We ran DFT (PBE) on the (010) surface of Ti5CN4 (Immm) (4.3 Å film) and found that its D(E) averaged from about 0.2 eV below to about 0.2 eV above E_F is 0.490 states/eV per atom.

When the (001) facet of rock-salt manganese sulfide (d_slab = 20.4 Å) is calculated with revPBE (remark: not the ground state), the D(E) averaged from about 0.2 eV below to about 0.2 eV above E_F is 0.446 states/eV per atom, the spin polarization near E_F is 0.41 % and the maximum site-projected spin moment is 4.209 μB.

When the (100) surface of MgNi2P (Pnma) (6.4 Å film) is calculated with DFT (PBEsol), the D(E) averaged from about 0.2 eV below to about 0.2 eV above E_F is 0.379 states/eV per atom.

We ran optB88-vdW on the (010) facet of HfZr2TiN2 (Amm2, orthorhombic) (d_slab = 11.4 Å) and found that its D(E) averaged from about 0.2 eV below to about 0.2 eV above E_F is 0.819 states/eV per atom.

We ran DFT (PBE) on cupric oxide (CuO) (P42/mmc, tetragonal) and found that its D(E) averaged from about 0.2 eV below to about 0.2 eV above E_F is 0.551 states/eV per atom and its average electron speed at the Fermi level is 2.969 10⁵ m/s.

When the (010) surface of TiTaCoAl3 (Amm2) (5.5 Å film) is calculated with DFT (PBEsol), the D(E) averaged from about 0.2 eV below to about 0.2 eV above E_F is 0.875 states/eV per atom.

We ran DFT (PBEsol) on the (100) facet of Li2Ag5 (C2/m, monoclinic) (d_slab = 9.6 Å) and found that its D(E) averaged from about 0.2 eV below to about 0.2 eV above E_F is 0.304 states/eV per atom.

We ran DFT (r2SCAN) on a (0001) film of Co (about 14 Å thick, with Ag for the outermost Co) and found that its D(E) averaged from about 0.2 eV below to about 0.2 eV above E_F is 0.687 states/eV per atom, its spin polarization near E_F is -64.61 % and its maximum site-projected spin moment is 1.935 μB.

We ran DFT (PBEsol) on a slab cut parallel to the (11-20) plane of AgCd (t ≈ 8 Å, outermost Ag atoms replaced with Zn) (remark: doubtful) and found that its D(E) averaged from about 0.2 eV below to about 0.2 eV above E_F is 0.320 states/eV per atom.

We ran DFT (PBE) on TiGeSi (C2/c) and found that its D(E) averaged from about 0.2 eV below to about 0.2 eV above E_F is 0.358 states/eV per atom.

We ran rev-vdW-DF2 on a sheet of PdNb2S3Se3 (Cm) (1 layer) and found that its D(E) averaged from about 0.2 eV below to about 0.2 eV above E_F is 0.192 states/eV per atom.

When Co2AgCu (Cm, monoclinic) is calculated with vdW-DF-cx, the D(E) averaged from about 0.2 eV below to about 0.2 eV above E_F is 0.912 states/eV per atom, the average electron speed at the Fermi level is 2.888 10⁵ m/s, the spin polarization near E_F is -63.43 % and the maximum site-projected spin moment is 1.567 μB.

When the (100) surface of FeB-type TiSi (Pnma) (13.1 Å film) is calculated with DFT (PBEsol), the D(E) averaged from about 0.2 eV below to about 0.2 eV above E_F is 0.551 states/eV per atom.

We ran PBEsol+SOC on a slab cut parallel to the (001) plane of ScAu2 (t ≈ 13 Å, outermost Au atoms replaced with Ag) (remark: doubtful) and found that its D(E) averaged from about 0.2 eV below to about 0.2 eV above E_F is 0.531 states/eV per atom.

When a slab cut parallel to the (001) plane of niobium (Nb) (around 10 Å in thickness) is calculated with DFT (PBEsol), the D(E) averaged from about 0.2 eV below to about 0.2 eV above E_F is 1.034 states/eV per atom.

We ran PW91 on the (001) facet of ordered W0.5Mo0.5 (Pmmm, orthorhombic) (d_slab = 6.7 Å) and found that its D(E) averaged from about 0.2 eV below to about 0.2 eV above E_F is 0.875 states/eV per atom.

When the (100) facet of CaNi2Si2 (I4/mmm, tetragonal) (d_slab = 8.0 Å) is calculated with DFT (PBE), the D(E) averaged from about 0.2 eV below to about 0.2 eV above E_F is 0.587 states/eV per atom.

When the (110) facet of IrCoAl2 (Fm-3m, cubic) (d_slab = 4.1 Å) is calculated with DFT (LDA), the D(E) averaged from about 0.2 eV below to about 0.2 eV above E_F is 1.116 states/eV per atom.

When PdPtSbSn (P3m1, trigonal) is calculated with DFT (PBEsol), the D(E) averaged from about 0.2 eV below to about 0.2 eV above E_F is 0.432 states/eV per atom and the average electron speed at the Fermi level is 7.190 10⁵ m/s.

When the (10-10) facet of delafossite PdCoO2 (R-3m, rhombohedral) (d_slab = 4.1 Å) is calculated with DFT (PBE), the D(E) averaged from about 0.2 eV below to about 0.2 eV above E_F is 1.001 states/eV per atom.

When a 2D sheet of TaSnSe2S2 (Pm, monoclinic) (1 monolayer) is calculated with optB88-vdW, the D(E) averaged from about 0.2 eV below to about 0.2 eV above E_F is 0.369 states/eV per atom.

We ran r2SCAN+SOC on a slab cut parallel to the (110) plane of Au3CuIn2 (around 8 Å in thickness) and found that its D(E) averaged from about 0.2 eV below to about 0.2 eV above E_F is 0.383 states/eV per atom.

We ran SCC-DFTB (tight binding) on the (10-10) facet of hexagonal close-packed silver (d_slab = 7.5 Å) and found that its D(E) averaged from about 0.2 eV below to about 0.2 eV above E_F is 0.332 states/eV per atom.

We ran DFT (PBEsol) on the (111) facet of W3Ag (Pm-3m, cubic) (d_slab = 6.9 Å) and found that its D(E) averaged from about 0.2 eV below to about 0.2 eV above E_F is 1.275 states/eV per atom.